DFT results

Formula	Space group	System	Functional	Remark	Result
hcp-Os(0001)/bcc-W(110) interface	-	bottom-to-top order, 15:14 surface-cell match, maximum strain 1%, 11° twist between close-packed rows of successive crystals	PBEsol with spin–orbit coupling + Landauer transport	the same calculation in r2SCAN missed its lab check; an idealized interface	specific resistance (resistance × area) 1.35 fΩ m²; average probability that an electron coming from the lower Os is reflected 69.3 %; ⟨R⟩ for electrons impinging from the top W lead 44.8 %; conductance per area from the Landauer formula 0.4214 ×10¹⁵ S/m²
Cl in place of O in a stack of (001) monoclinic HfO₂ between (001) Ti₃AlC electrodes	-	mixed Hf/Ti site (2 Hf, 1 Ti), 2.2 Å from the electrode's outermost plane at interface 1, 7.5×10¹³ cm⁻²	r2SCAN meta-GGA	one site in one model; the defect moves or rebonds away from this site; not checked against measurements	defect formation energy, E_F set by the metal electrode, μ from the total energies of the Cl₂ and O₂ molecules 4.22 eV
gas-phase unimolecular decomposition of the MoSF₂ cation to MoF₂ + S⁺	-	-	ωB97M-V//ωB97X-D3(BJ)	not checked against measurements	energy of dissociation at 0 K 5.87 eV
breakdown of Ir(CH₂CHCH₂)₂(CH₂CCH₂) already adsorbed on iridium (211) into Ir(CH₂CHCH₂)₂* and CH₂CCH₂*	-	-	RPBE//rev-vdW-DF2	this method puts whole depositions too far uphill	reaction energy with each species adsorbed separately -0.67 eV
reaction Al(Me-amd)* → Al* + Me-amd* on Ru(10-15)	-	Me-amd: N,N'-dimethylacetamidinate	RPBE//rev-vdW-DF2	this method puts whole depositions too far uphill	reaction energy with each species adsorbed separately -0.31 eV
amorphous phase of In-Ga-Zn-O with 2:1:1 cation stoichiometry	-	Ga atom (bonded to 4 O; to 5 O without the defect; 3.64 Å from the defect) at interstitial H (charge -1; as a hydroxyl; nearest metals Ga at 2.4 Å, Ga at 2.7 Å, In at 2.7 Å, Ga at 2.8 Å and Ga at 3.1 Å)	HSE06 on r²SCAN geometries	such values missed their lab check; a learned potential made the glass; the structure isn't a minimum in HSE06; it may ionize in a larger cell; metals trap two of the electrons, and in HSE06 such forms are almost never as stable as charge +1	C_Q(⁷¹Ga) 20.7 MHz
the gas-phase dissociative electron attachment e⁻ + TiCl4(CO) → TiCl3(CO)⁻ + Cl	-	-	B2GP-PLYP-D3(BJ)//ωB97X-D3(BJ)	not checked against measurements	thermochemical threshold at 0 K 0.91 eV
clean (101̄0) surface of GaN	-	N atom (bonded to 2 H and C, and to Ga of the surface; donating an H bond to N) of intact adsorbed aniline, at a coverage of 1.01/nm²	HSE06 ΔSCF on r²SCAN+rVV10 geometries	its lab check passed, but had no case like this	N 1s core-electron binding energy (CEBE) from the adsorbate-free substrate's vacuum level on a scale anchored to one measured line 405.80 eV; ΔE_B(N 1s) relative to the substrate line 4.01 eV
TaCr₂	Fd3̄m	DFT-r2SCAN optimised crystal structure	PBEsol + Boltzmann transport with a constant mean free path	the same calculation in r2SCAN missed its lab check	single-band carrier concentration at 295 K from the absolute value of the mean R_H 6.90 ×10²² cm⁻³; Hall-effect mobility at 295 K per nm of carrier mean free path 0.899 cm²/(V s)
C on the N site at the 180° domain boundary on the (101̄0) plane in wurtzite AlN	-	zigzag polarity inversion boundary (IDB*), +4% biaxial strain normal to [0001], defect charge -1 e, one defect for every 94 Å² of boundary, boundary forced to advance as a plane	r²SCAN on r²SCAN+rVV10 geometries	not checked against measurements; uncorrected for its images' field, which can attract the wall	activation energy for the domain wall to step through the defect (easier direction) 1.925 eV; energy barrier for the DW to step through the point defect, hard direction of motion 1.936 eV; overall barrier to wall passage through the defect, lower-barrier direction 2.092 eV; E_a for domain-wall motion past the defect (overall, hard direction) 2.116 eV
two-atom system of uncharged Sc and Cs in free space	-	ΔE = E_pair − ΣE_atom, lowest electronic state identified	scalar-relativistic Hartree-Fock	not checked against measurements	interaction energy ΔE_int at 2 Å 8.463 eV; interaction energy ΔE_int at 2.2 Å 5.043 eV; interaction energy ΔE_int at 2.4 Å 3.237 eV; interaction energy ΔE_int at 2.6 Å 2.171 eV; interaction energy ΔE_int at 2.8 Å 1.508 eV; interaction energy ΔE_int at 3 Å 1.061 eV
α-cristobalite SiO₂(101) surface with 4.9 single silanols/nm²	-	etch step (*O)SiF3 + CF2(g) → SiF3-CF2-*O (CF2 inserting into the Si-O back bond; once the site has reacted with 2 HF), supercell cross-section 1.63 nm²	r²SCAN+rVV10	-	newly formed Si–C bond distance in the product state 1.90 Å; newly formed O–C bond distance in the product state 1.35 Å